Calculated properties

| Formula | Space group | Case | Functional | Computed band gap E_g [eV] |
|---|---|---|---|---|
| In1 Li6 Sn1 | P6̄m2, #187 | using the Mg₆InSn cell parameters | r²SCAN | 0.00 |
| Na2 Nb1 O6 Ta1 | Imm2, #44 | - | LDA | 2.14 |